Q: What does DFT (r2SCAN) give for an N vacancy near the interface of SiO2 on Si3N4 (model 2) (depth 4.9 Å from interface 2 into amorphous Si₃N₄, site bonded to 3 Si, EF at VBM(a-Si₃N₄), relative to gas-phase N₂ molecules) (remark: one site in one model; the carrier is trapped on other atoms nearby; its rebonding leaves an atom further out short of a bond; not checked against measurements)?
A: The defect formation energy E_f for q = +2 is 1.53 eV.

Q: What does rev-vdW-DF2 give for CH₃N(CH₂)CH₂CH₂N/CoSi₂(110) with mixed Co/Si termination (remark: this method missed its lab check)?
A: The formation energy taking CH₄(g), NH₃(g) and H₂(g) as reference states is 2.71 eV.

Task: estimate the hybrid DFT (HSE06) result for interstitial O near the interface of amorphous Al2O3 on amorphous SiO2 (2.0 Å into the amorphous Al2O3 from interface 1, bonded to 3 Al at charge +2, bonded to 4 Al at charge -2, Fermi level at the VBM of amorphous Al2O3, against O2 molecules) (remark: one site in one model; includes a wider rearrangement of the stack; the defect moves or rebonds away from this site; not converged with the cell's size; not checked against measurements).
Answer: defect formation energy E_f for q = +2 0.02 eV, defect formation energy E_f for q = +1 -0.36 eV and defect formation energy E_f for q = 0 0.88 eV

Task: estimate the r2SCAN+rVV10//rev-vdW-DF2 result for Ir(CH2CHCHCH2)Cp adsorbed on Ir(211) precovered with 7.7 NH per nm² (supercell area of 1.82 nm²) (remark: the same calculation in rev-vdW-DF2 missed its lab check on clean surfaces).
Answer: formation energy (against Ir(CH2CHCHCH2)Cp(g)) -2.48 eV and shift in adsorption energy vs. the clean surface (positive if weaker) 2.63 eV